We ran HSE06 with spin-orbit coupling on Y4Zr3O12 in P-1 and found that its difference between the direct and fundamental band gaps (HSE06+SOC) is 0.13 eV and its spin–orbit lowering of the HSE06 gap Eg is 0.00 eV.
We ran HSE06 with spin-orbit coupling on PdAuO2 in P2/m and found that its difference between the direct and fundamental band gaps (HSE06+SOC) is 0.47 eV and its spin–orbit lowering of the HSE06 gap Eg is 0.09 eV.
When SnNa2As2S6 in P-3, #147 is calculated with HSE06 with spin-orbit coupling, the difference between the direct and fundamental band gaps (HSE06+SOC) is 0.59 eV and the spin–orbit lowering of the HSE06 gap Eg is 0.00 eV.
When CaHgZn2Te4 in I-42m is calculated with HSE06 with spin-orbit coupling, the difference between the direct and fundamental band gaps (HSE06+SOC) is 0.00 eV and the spin–orbit lowering of the HSE06 gap Eg is 0.27 eV.
We ran HSE06 with spin-orbit coupling on Ag3K2CsAs2 in R-3m, #166 and found that its difference between the direct and fundamental band gaps (HSE06+SOC) is 0.00 eV and its spin–orbit lowering of the HSE06 gap Eg is 0.08 eV.
When MgCdZn2Te4 in I-42m is calculated with HSE06 with spin-orbit coupling, the difference between the direct and fundamental band gaps (HSE06+SOC) is 0.00 eV and the spin–orbit lowering of the HSE06 gap Eg is 0.30 eV.
When InKSe2 in I4/mcm, #140 is calculated with HSE06 with spin-orbit coupling, the difference between the direct and fundamental band gaps (HSE06+SOC) is 0.00 eV and the spin–orbit lowering of the HSE06 gap Eg is 0.08 eV.
We ran HSE06 with spin-orbit coupling on Bi3SbS6 in P2_1/m, #11 and found that its difference between the direct and fundamental band gaps (HSE06+SOC) is 0.08 eV and its spin–orbit lowering of the HSE06 gap Eg is 0.33 eV.
We ran HSE06 with spin-orbit coupling on SnPbTe2 in R-3m, #166 and found that its difference between the direct and fundamental band gaps (HSE06+SOC) is 0.00 eV and its spin–orbit lowering of the HSE06 gap Eg is 0.59 eV.
When PdAgO2 in P2/m, #10 is calculated with HSE06 with spin-orbit coupling, the difference between the direct and fundamental band gaps (HSE06+SOC) is 0.55 eV and the spin–orbit lowering of the HSE06 gap Eg is 0.00 eV.
We ran HSE06 with spin-orbit coupling on InGeSe in R-3m, #166 and found that its difference between the direct and fundamental band gaps (HSE06+SOC) is 0.00 eV and its spin–orbit lowering of the HSE06 gap Eg is 0.03 eV.
When AgNa2As in Cmcm, #63 is calculated with HSE06 with spin-orbit coupling, the difference between the direct and fundamental band gaps (HSE06+SOC) is 0.00 eV and the spin–orbit lowering of the HSE06 gap Eg is 0.02 eV.